DFT results

DD-r²SCANH with spin-orbit coupling gives half-Heusler TiCoSb [F-43m] a DD-r2SCANH minimum direct gap minus fundamental gap of 0.79 eV.

r2SCAN predicts that SrAgSF [P4/nmm, No. 129] has a V/N of 18.8 Å³ per atom.

r²SCAN+U gives Rb2AgNiF6 [I4/mmm] a density of 4.96 g/cm³ and an E_compound − E_competing phases of -7 meV per atom.

r²SCAN+rVV10 gives Cs5SbS4 [Cm, No. 8] a ΔE_f of -1.07 eV atom⁻¹.

r²SCAN+rVV10 gives NbI4F [I4/m, No. 87] a ΔE_f of -1.07 eV atom⁻¹.

PBE+U predicts that MnCl2 [I-42d, No. 122] has an energy of the lowest non-altermagnetic order relative to the lowest altermagnetic order of 8.3 meV per magnetic atom and a maximum altermagnetic splitting ΔE_max of 0.06 eV.

r²SCAN0 gives MgHfF6 [Fm-3m] a calculated minimum direct band gap of 11.02 eV, a density of 4.24 g/cm³ and an E_compound − E_competing phases of -7 meV per atom.

PBE predicts that K5UP4 [Cmc21, No. 36] has a calculated bandgap of 0.00 eV.